Calculated properties

At the ωB97M-V//r2SCAN+rVV10 level, the reaction Zr* + 4 F* + 4 CF3COOH(g) → Zr vacancy + Zr(CF3COO)4(g) + 4 HF(g) at a top Zr atom (originally bonded to 6 F; already out on the surface, 6.4 Å from its lattice site) on fluorinated m-ZrO<sub>2</sub>(-111) with 18.0 F/nm² (on a reconstructed surface, cell area 1.33 nm²) (remark: r2SCAN+rVV10 missed its lab check on which materials etch; the surface has many rebuilt forms, and lower ones may exist; the surface is metastable, as it has a lower form) shows a ΔE<sub>rxn</sub> per atom removed (overall reaction) of 3.25 eV.

According to r²SCAN, ZrO<sub>2</sub> in the tetragonal P42/nmc structure with La replacing 3.12% of the cations and H replacing 1.56% of the anions (stress-free, Zr<sub>31</sub>LaO<sub>63</sub>H SQS supercell, one configuration) (remark: not checked against measurements) has a shortest pseudocubic lattice parameter of 5.111 angstrom, an intermediate pseudocubic lattice constant of 5.111 angstrom and a maximum pseudocubic lattice parameter of 5.246 angstrom.

At the r2SCAN ΔSCF level, a Ga atom (with a share of the trapped electrons; neighbours O at 1.82, 1.88 and 1.90 Å; nearest metal In at 2.58 Å; 1.65 Å from the defect) at an O vacancy with one H 3.6 Å away (charge -1; as H on metal; the missing O was bonded to 1 In and 2 Ga; the metals nearest to the vacant site are In at 1.5 Å, Ga at 1.7 Å, In at 2.5 Å, Ga at 3.0 Å and Ga at 3.3 Å) in amorphous In-Ga-O with In:Ga = 1:2 (remark: not checked against measurements; a learned potential made the glass; metals trap two of the electrons, and in HSE06 such forms are almost never as stable as charge +1; without the cell's charged background, about 0.2 eV higher per unit of positive charge) shows a Ga 2p XPS binding energy shift vs. the mean over Ga atoms in the defect-free film of -0.85 eV.

At the binary-encounter-Bethe (BEB) theory on G0W0 levels//ωB97X-D3(BJ) level, gaseous SiMe(OH)2 (name: dihydroxo(methyl)silicon) (remark: this method missed its lab check) shows a peak total electron-impact ionisation cross-section of 10.3 Å².

At the r²SCAN level, N at a substitutional site next to a vacancy (N<sub>C</sub>–Va<sub>C</sub>) in diamond (C) (charge state +1, C_3v symmetry) shows a mean separation of the defect's nitrogen atom from 3 neighbouring carbon atoms of 1.482 angstrom and a total spin magnetic moment of 0 μB.

According to HSE06, Mg incorporated on the Sn sublattice (Mg<sub>Sn</sub>) in ordered inverse spinel SnZn<sub>2</sub>O<sub>4</sub> in P4<sub>1</sub>22 (remark: the carriers may be the host's own; a charge may not be stable; the host's gap may be too narrow) has a (+1/0) thermodynamic transition level above the valence band edge of 1.08 eV and a (+1/0) thermodynamic transition level below the conduction band edge of 2.23 eV.

At the harmonic transition-state theory on optB88-vdW//rev-vdW-DF2 level, the surface reaction HfH(NH)_ads → HfH_ads + NH_ads at the Hf/N-terminated (100) surface of HfN (remark: the same calculation in rev-vdW-DF2 missed its lab check on barriers) shows a log10 of the forward rate coefficient in s⁻¹ at 200 °C of -12.2, a log10 of the forward rate coefficient in s⁻¹ at 300 °C of -7.8, a log10 of the forward rate coefficient in s⁻¹ at 400 °C of -4.8 and a log10 k<sub>b</sub> (s⁻¹ per site, unit coverages) at 300 °C of 10.8.

At the r2SCAN+rVV10 level, a single silicon adatom supported on monolayer PtS<sub>2</sub> in the 1T phase (remark: the program warned about an electronic state) shows an adatom–S bond length (shortest) at the lowest-barrier diffusion transition state of 2.31 angstrom, a transition-state height above the clean surface's topmost atom, for the lowest-barrier hop of 1.60 angstrom, a Bader charge at the transition state of the lowest-barrier hop of 0.97 e and an adatom spin moment magnitude (Hirshfeld) at the lowest-barrier hopping saddle point of 0.12 μB.

At the r2SCAN with semicore states level, a Zn atom (bonded to 4 O at 1.93 to 2.01 Å) in amorphous In-Zn-O with In:Zn = 1:2 (sample 4, generated by quenching, no defect introduced) (remark: such values missed their lab check; a learned potential made the glass) shows a C_Q (e²qQ/h) of ⁶⁷Zn of -17.3 MHz.

At the PBEsol on rescaled r2SCAN geometries level, a free-standing 0.42 nm diameter [110] nanowire of TaC in Fm-3m (4 atoms per repeat, as Ta2C2) shows a max. site magnetic moment of 0.45 μB, a lowest signed atom-resolved magnetic moment (positive along the largest moment) of -0.04 μB and a sum of local magnetic moments per 4-atom cell of 0.82 μB.

According to ωB97M-V/C-PCM//B3LYP-D4, the reaction in water of the H<sub>2</sub>PO<sub>4</sub>⁻ anion with the silicon nitride model compound Si(NH<sub>2</sub>)<sub>2</sub>F-N(SiH<sub>3</sub>)<sub>2</sub> to break the Si–N bond (associative pathway, 3 additional explicit waters, etchant concentration 1 mol/L) (remark: this method missed its lab check; probably overstates the barrier, as another protonated group would leave first; ωB97M-V's Si-N barriers are far below those from measured etch rates) has a Gibbs free energy barrier at 25 °C (largest rise from the reactants or any preceding minimum) of 62.6 kJ/mol and a log10 of the reaction rate per bond in 1/s from the Eyring equation at 25 °C with 1 M etchant of 1.8.

At the HSE06 level, an In atom (bonded to 5 O at 2.15 to 2.32 Å and 1 N at 2.27 Å; bonded to the added N; 1.1 Å into the amorphous InGaZnO4 from the interface) at an O vacancy with added N (charge +1; 0.1 Å into the amorphous InGaZnO4 from the interface) in a stack of a-Al<sub>2</sub>O<sub>3</sub>/a-InGaZnO<sub>4</sub> stack (remark: one small model of the interface; includes a wider rearrangement of the stack) shows an IAO partial charge on In in the ground state of 1.20 e.

According to HSE06, Ga on Si's site next to Mg on Si's site in α-quartz SiO2 in P3221 (in its lowest form at each charge) (remark: depends on the cell's size; not checked against measurements) has a lowest principal elastic dipole moment at charge -1 and E<sub>F</sub> = E<sub>v</sub> (positive sign: defect expands the lattice) of -7.4 eV, a middle of the three eigenvalues of the elastic dipole P, charge state q = -1, Fermi level pinned at the VBM, P > 0 for expansion of 11.0 eV and a highest principal component of the elastic dipole tensor, P<sub>max</sub> (charge state -1, Fermi level at the valence band maximum, positive for expansion of the host) of 16.8 eV.

At the LAK on r2SCAN geometries level, an O atom (bonded to 1 Ga and 3 Zn; 3.30 Å from the defect) at an O vacancy (charge +2; the missing O was bonded to 2 Ga and 1 Zn; nearest metals Ga at 1.7 Å, Ga at 2.3 Å, Zn at 2.5 Å, Ga at 3.4 Å and Zn at 3.7 Å) in amorphous In-Ga-Zn-O (In:Ga:Zn = 2:3:1) (remark: such values missed their lab check; a learned potential made the glass; includes a lasting rearrangement of the glass; the sign means little, as η is near 1) shows a ¹⁷O quadrupolar coupling constant C_Q of -1.82 MHz.

According to r2SCAN+rVV10//rev-vdW-DF2, the CH<sub>3</sub>OH* → CH<sub>3</sub>O* + H* step on a η2-CuAl(001) slab with Al/Cu termination, Miller indices referred to axes b < c < a (remark: the same calculation in rev-vdW-DF2 missed its lab check) has a reaction barrier measured from the adsorbed reactant of 0.63 eV and an E<sub>TS</sub> relative to the gas-phase reactant of -0.47 eV.

According to r2SCAN molecular dynamics, the recoil ejection of Br from the surface of Br/Mo(110) at a coverage of 1.2 atoms/nm² (4.379 eV Br recoil perpendicular to and away from the surface, outermost site, 3 Br–Mo surface bonds, cell area 0.84 nm², 0 K, one run) has a Br kinetic energy perpendicular to the surface at 16.61 fs of 3.75 eV, a Br kinetic energy perpendicular to the surface at 35.69 fs of 2.76 eV, a Br kinetic energy perpendicular to the surface at 54.23 fs of 2.02 eV, a Br kinetic energy perpendicular to the surface at 80.84 fs of 1.35 eV, a Br kinetic energy perpendicular to the surface at 113.35 fs of 0.93 eV and a Br kinetic energy perpendicular to the surface at 149.35 fs of 0.71 eV.

According to r2SCAN with half a core hole, an O atom (neighbours Zn at 1.92 Å (which has 4 O), In at 2.09 Å (6 O), In at 2.13 Å (5 O)) in amorphous In-Zn-O with In:Zn = 1:1 (pristine, quenched model 7, 1 eV broadening, energies calibrated against the measured ZnO peak) (remark: such values missed their lab check; a learned potential made the glass) has a photon energy of the 5th of 5 absorption maxima at the oxygen K edge of 546.5 eV.

At the r2SCAN+rVV10//rev-vdW-DF2 level, NH<sub>2</sub>NH adsorbed on the (211) face of rhodium after preadsorption of 1.7 C5H4CH3 groups per nm² (surface cell area 1.78 nm²) (remark: the same calculation in rev-vdW-DF2 missed its lab check on clean surfaces; the layer has a lower arrangement that the search missed; the clean surface was searched harder than the layer; the slab's lower magnetic state isn't used; the clean surface's cell may differ in width) shows a coverage-induced change in adsorption energy from the clean surface (positive if weaker) of 0.30 eV.

At the PBEsol ΔSCF on r2SCAN+rVV10 geometries level, an O atom (in CO; bonded to C) of the adsorbed product of the step CCTBA → CO* + C11H10Co2O5* (CCTBA dissociates at its Co-C bond) on bare TiN (100) substrate (adsorbate coverage of 0.86 per nm²) (remark: its lab check passed, but had no case like this; the product may have lower forms) shows a binding energy of the O 1s photoemission line (zero at the Fermi level, calibrated using one measured line) of 533.21 eV.

According to HSE06 on r2SCAN geometries, an O atom (bonded to 2 Ga and 1 Zn; 3.05 Å from the defect) at an O vacancy (charge +2; the missing O was bonded to 1 Ga and 2 Zn; nearest metals Ga at 2.3 Å, Zn at 2.4 Å, Zn at 2.9 Å, Ga at 2.9 Å and Ga at 3.1 Å) in amorphous Ga-Zn-O with Ga:Zn = 1:1 (remark: such values missed their lab check; a learned potential made the glass) has a ¹⁷O quadrupolar coupling constant C_Q of 4.51 MHz.

According to PBEsol at r2SCAN's lattice, Mg incorporated on the Si sublattice next to the F interstitial (Mg<sub>Si</sub>–F<sub>i</sub>) in 4H-SiC (4H polytype, charge 0, Cs symmetry, local vibrational mode: the highest of 6, mostly of atoms other than the defect's F and Mg) (remark: may lie within the host's longitudinal optical band) has a harm. freq. of 953 1/cm.

According to LAK on r2SCAN geometries, an O atom (bonded to 2 In and 1 Zn; 3.18 Å from the defect) at interstitial H (charge -1; as H on metal; nearest metals Zn at 1.6 Å, Zn at 1.7 Å, In at 3.1 Å, In at 3.4 Å and Zn at 3.4 Å) in amorphous In-Ga-Zn-O (In:Ga:Zn = 5:1:6) (remark: such values missed their lab check; a learned potential made the glass; usually not the lowest form at this charge; includes a lasting rearrangement of the glass) has a ¹⁷O quadrupolar coupling constant C_Q of 4.00 MHz.

At the r2SCAN+rVV10 with HSE06 band edges level, Y incorporated on the Al sublattice (Y<sub>Al</sub>) in AlGaSb<sub>2</sub> in P-4m2 (atomically ordered alloy) shows an only thermodynamically stable charge state of 0.00 e.

According to r²SCAN, the Si_Ru + C_i defect complex in Ru in P6<sub>3</sub>/mmc (supercell of 96 sites, d<sub>pair</sub> = 2.05 Å, no host neighbors in common, CN(C–Ru) = 5) has a V<sub>rel</sub>(pair) − ΣV_rel(isolated defects) of -0.7 Å³, a greatest distance moved by a host atom of 0.12 angstrom, a partial charge on silicon from Bader analysis of 0.82 e, a shortest silicon-ruthenium distance of 2.47 angstrom, a Si off-site displacement of 0.25 angstrom and a partial charge on carbon from Bader analysis of -1.14 e.

According to HSE06, Ba on Hf's site next to Nb on Hf's site in monoclinic HfO2 in P21/c (charge -2, spin 1/2, about C1 symmetry, nucleus: Hf with 7 O at 2.05 to 2.23 Å, 3.37 Å from the atom with the most spin) (remark: hardly checked against measurements for such a metal; the isotropic part lacks core polarization) has an isotropic hyperfine coupling constant of ¹⁷⁷Hf of 15.8 MHz and a dipolar ¹⁷⁷Hf hyperfine coupling constant T (A∥ = a<sub>iso</sub> + 2T) of 0.35 MHz.

At the r2SCAN+rVV10 level, La/Nb co-substituted Pca2₁ ZrO<sub>2</sub> (La on 6.25% of cation sites, Nb on 6.25% of cation sites) ((001) layer under equibiaxial strain of -2%, one Zr<sub>28</sub>La<sub>2</sub>Nb<sub>2</sub>O<sub>64</sub> special quasi-random cell, domain-wall-free switching through Pbcm with oxygen displaced across the cation layers) (remark: this method missed its lab check; real films switch at far lower fields) shows an ideal coercive field from the steepest point of the switching energy profile, forward of 12.7 MV/cm and an ideal coercive field from the steepest point of the switching energy profile, backward of 11.6 MV/cm.

At the RPBE at r2SCAN's lattice level, Ge on Zr's site next to Si on Zr's site in monoclinic ZrO2 in P21/c (charge 0, C1 symmetry) shows a mean separation of the defect's silicon atom from 4 neighbouring oxygen atoms of 1.680 angstrom.

According to B2GP-PLYP-D3(BJ)//ωB97X-D3(BJ), the gas-phase dissociative electron attachment e⁻ + In(NH2)(NHtBu)2 → In(NHtBu)2⁻ + NH2 (remark: not checked against measurements) has an E<sub>th</sub> (thermochemical, 0 K) of 1.05 eV.

At the HSE06 on r2SCAN geometries level, an In atom (with a share of the trapped electrons; neighbours O at 2.08, 2.09, 2.14 and 2.14 Å; H at 1.98 Å; nearest metal Zn at 3.11 Å; 1.98 Å from the defect) at an O vacancy with one H 3.3 Å away (charge -1; as H on metal; the missing O was bonded to 3 In and 1 Zn; the metals nearest to the vacant site are In at 1.7 Å, In at 2.1 Å, In at 2.5 Å, In at 2.7 Å and Zn at 3.7 Å) in amorphous In-Ga-Zn-O (In:Ga:Zn = 3:1:2) (remark: such values missed their lab check, which had only other elements; a learned potential made the glass; it may ionize in a larger cell; metals trap two of the electrons, and in HSE06 such forms are almost never as stable as charge +1) shows a C_Q(¹¹⁵In) of -144 MHz and a η (EFG) of 0.48.

At the DD-r2SCAN level, Mn incorporated on the Hf sublattice (Mn<sub>Hf</sub>) in zircon-type HfSiO<sub>4</sub> (total magnetic moment 4 μB for q = -1 and 5 μB for q = -2) (remark: such values missed their lab check) shows a lattice relaxation energy in charge state -1, starting from the relaxed structure of charge state -2 of 1.29 eV, a Huang–Rhys factor S for relaxation in charge state -1 from the geometry of charge state -2 of 32, an effective harmonic phonon energy of the q = -1 potential energy curve in the -1/-2 configuration coordinate diagram of 34 meV, a lattice relaxation energy in charge state -2, starting from the relaxed structure of charge state -1 of 1.51 eV, a Huang–Rhys factor S for relaxation in charge state -2 from the geometry of charge state -1 of 40 and an effective harmonic phonon energy of the q = -2 potential energy curve in the -1/-2 configuration coordinate diagram of 32 meV.

According to r²SCAN, Au incorporated on the Mg sublattice (Au<sub>Mg</sub>) in rocksalt MgO (total magnetic moment 1 μB for q = +2 and 2 μB for q = +1) (remark: the spin is unsure; the carrier changes its orbital on the way; from an extrapolated curve; such barriers missed their lab check, and real ones can be far lower) has a classical h⁺ capture barrier (CCD curve crossing, q<sub>initial</sub> = +1) of 0.07 eV.

At the r²SCAN level, V_O in amorphous Ga-Sn-Zn-O (Ga:Sn:Zn = 1:2:4 at. ratio) (site average, E<sub>F</sub> at the conduction-band edge, referenced to ½O<sub>2</sub>) (remark: a learned potential made the glass; not checked against measurements) shows a formation energy in charge state +2 of 3.11 eV.